Simulation summary

| crystal | space group | system | method | remark | result |
|---|---|---|---|---|---|
| YGaGe | P3m1, no. 156 | (11-20) face, t_film = 4.1 Å | r2SCAN+D3(BJ)-ATM | - | density of states within about 0.2 eV of the Fermi level 0.498 states/eV per atom |
| U2Ir2In | P4/mbm, no. 127 | - | PBEsol+SOC | - | density of states within about 0.2 eV of the Fermi level 2.076 states/eV per atom; largest spin moment on one atom 0.419 μB; largest orbital moment on one atom, in size 0.717 μB |
| Sc4RhPt2Zn | R-3m, no. 166 | (10-10) face, t_film = 5.3 Å | r2SCAN | - | density of states within about 0.2 eV of the Fermi level 0.767 states/eV per atom |
| Sc2IrAg | Fm-3m, no. 225 | (110) face, t_film = 4.6 Å | PBEsol | - | density of states within about 0.2 eV of the Fermi level 0.909 states/eV per atom |
| Sc4Pd2CuIn | R-3m, no. 166 | (10-10) face, t_film = 5.4 Å | r2SCAN | - | density of states within about 0.2 eV of the Fermi level 0.748 states/eV per atom |
| Zr2BTe | P63/mmc, no. 194 | (11-20) face, t_film = 9.0 Å | BEEF-vdW | - | density of states within about 0.2 eV of the Fermi level 0.462 states/eV per atom |
| ZrTiPd2 | - | thin (110)-oriented layer, thickness: approx. 13 Å, indexing: ordered cell | r2SCAN | - | density of states within about 0.2 eV of the Fermi level 0.903 states/eV per atom |
| La3Pd2CuAl3 | P-62m, no. 189 | (10-10) face, t_film = 6.3 Å | BLYP | - | density of states within about 0.2 eV of the Fermi level 0.632 states/eV per atom |
| ScZr2Ni2 | P4/mbm, no. 127 | (100) face, t_film = 10.9 Å | HSE12s | - | density of states within about 0.2 eV of the Fermi level 0.602 states/eV per atom |
| Nb3IrPt2 | P4/mmm, no. 123 | (101) face, t_film = 5.5 Å | PBEsol | - | density of states within about 0.2 eV of the Fermi level 1.133 states/eV per atom |
| CuIn | P6/mmm, no. 191 | - | WC | - | density of states within about 0.2 eV of the Fermi level 0.336 states/eV per atom |
| Zr5Ru4Ni | P4/mmm | (110) surface, 6.8 Å film | HSE12s | - | density of states within about 0.2 eV of the Fermi level 0.566 states/eV per atom |
| RhPd4 | R-3m, no. 166 | - | r2SCAN+rVV10 | - | density of states within about 0.2 eV of the Fermi level 1.833 states/eV per atom |
| BaRh2In5 | Immm | - | v2-sregTM | - | density of states within about 0.2 eV of the Fermi level 0.516 states/eV per atom |
| BaPdGe2 | R-3m, no. 166 | (11-20) face, t_film = 8.6 Å | PBEsol | doubtful | density of states within about 0.2 eV of the Fermi level 0.608 states/eV per atom |
| PtPd4Bi | - | thin (010)-oriented layer, ≈8-Å-thick layer with the outermost Pd substituted by Ni, indices in the ordered crystal's lattice basis | PBEsol | - | density of states within about 0.2 eV of the Fermi level 1.221 states/eV per atom; spin polarisation near the Fermi level -25.47 %; largest spin moment on one atom 0.358 μB |
| CrMnRuSb | F-43m, no. 216 | (110) face, t_film = 6.5 Å | PBEsol | - | density of states within about 0.2 eV of the Fermi level 0.851 states/eV per atom; largest spin moment on one atom 3.784 μB |
| FeCoGa | I4mm | - | PBEsol | - | density of states within about 0.2 eV of the Fermi level 0.716 states/eV per atom; mean Fermi velocity 3.321 10⁵ m/s; spin polarisation near the Fermi level -40.03 %; shear modulus (Hill average) 60.75 GPa; Young's modulus (Hill average) 162.9 GPa; elastic constant C11 193.3 GPa |
| Nb6CN2 | - | thin (10-10)-oriented layer, thickness: approx. 9 Å, indexing: ordered cell | r2SCAN | - | density of states within about 0.2 eV of the Fermi level 0.641 states/eV per atom |
| Mg5VRh6 | Cmmm, no. 65 | (010) face, t_film = 19.4 Å | PBEsol | - | density of states within about 0.2 eV of the Fermi level 0.457 states/eV per atom |
| YPo | Fm-3m | (10-10) surface, 7.6 Å film | PBEsol | - | density of states within about 0.2 eV of the Fermi level 0.820 states/eV per atom |
| ZrTiAs2Te2 | Imm2, no. 44 | - | r2SCAN | - | density of states within about 0.2 eV of the Fermi level 0.107 states/eV per atom |
| ZrNbAlC | P-3m1, no. 164 | - | LDA | - | density of states within about 0.2 eV of the Fermi level 0.339 states/eV per atom |
| ZrTa2C3 | C2/c, no. 15 | (010) face, t_film = 4.8 Å | r2SCAN | - | density of states within about 0.2 eV of the Fermi level 0.501 states/eV per atom |
| TaWGe2Si2 | P4/mmm, no. 123 | (110) face, t_film = 11.6 Å | r2SCAN | doubtful | density of states within about 0.2 eV of the Fermi level 0.544 states/eV per atom |
| SrNiGe2 | Cmmm, no. 65 | (100) face, t_film = 10.3 Å | HSEsol | - | density of states within about 0.2 eV of the Fermi level 0.367 states/eV per atom |
| HfZr2Ga2 | P4/mbm | - | MS-PBEl | - | density of states within about 0.2 eV of the Fermi level 1.100 states/eV per atom |
| Ag3Zn3Al2 | C2/m, no. 12 | (010) face, t_film = 11.4 Å | r2SCAN | - | density of states within about 0.2 eV of the Fermi level 0.320 states/eV per atom |
| Hf3TiBi2P2 | P3m1 | - | r2SCAN+SOC | - | density of states within about 0.2 eV of the Fermi level 0.253 states/eV per atom |
| CoPt2Ni4 | - | thin (100)-oriented layer, ≈8-Å-thick layer with the outermost Pt substituted by Au, indices in the ordered crystal's lattice basis | PBEsol | - | density of states within about 0.2 eV of the Fermi level 1.495 states/eV per atom; spin polarisation near the Fermi level -73.52 %; largest spin moment on one atom 1.860 μB |
| NiAu5In4 | C2/m, no. 12 | - | SG4 | - | density of states within about 0.2 eV of the Fermi level 0.430 states/eV per atom |
| CoSn4 | P4/nbm, no. 125 | (100) face, t_film = 12.4 Å | WC | doubtful | density of states within about 0.2 eV of the Fermi level 0.534 states/eV per atom |